DFT results

LAK predicts that Sc$_2$InHf$_2$N$_5$ (R-3m) has an atomic volume of 13.3 Å^3/atom.
AM05 predicts that SnGe$_2$Se$_3$ (P-3m1) (under biaxial strain of +1% in the (0001) plane) has an energy difference ΔE with respect to the unstrained lattice of 1.371 meV/atom and an average of the two in-plane principal stresses (tension taken as positive) of 0.965 GPa.
PBEsol+D3 predicts that Mg2Zn3O5 (R3m) has an atomic volume of 11.8 Å^3/atom.
GGA-PBEsol gives ZrSnSe4 (I-4) (+4.5% biaxial strain in the (110) plane) an atomic volume of 31.9 Å^3/atom.
GGA-PBE gives AgBiO$_2$ (R-3m) (under biaxial strain of +1.5% in the (0001) plane) a hole conductivity effective mass (directional harmonic mean) of 1.541 mₑ.
GGA-PBEsol predicts that AlInO3 (R3c) has a hole conductivity effective mass (directional harmonic mean) of 2.700 mₑ.
PET-OMAD-S (machine-learned potential) gives Pb$_4$SnSe$_5$ (R-3m) (under biaxial strain of -0.5% in the (0001) plane) an atomic volume of 27.9 Å^3/atom.
GLLB-SC predicts that AlGaHfMoO$_8$ (Cm) (under biaxial strain of +2.4% in the (010) plane) (remark: doubtful) has an electron band mass of 2.11 mₑ.